Crystal  Space group  System  Theory  Remark  Isotropic ¹⁷O hyperfine coupling a [MHz]  Axial ¹⁷O hyperfine coupling b (A∥ = a + 2b) [MHz]  Quadrupole coupling eQVzz/h of ¹⁷O [MHz]  Net spin on the atom (in its Voronoi cell) [electrons]
monoclinic HfO2  P21/c  Pb on Hf's site, charge -1, spin 1/2, about C1 symmetry, nucleus: O with 3 Hf at 2.08 to 2.21 Å and 1 Pb at 2.40 Å, 2.4 Å from the atom with the most spin  PBEsol on HSE06 geometries  this charge is never the stable one  -34.7  -7.96  -1.32  0.060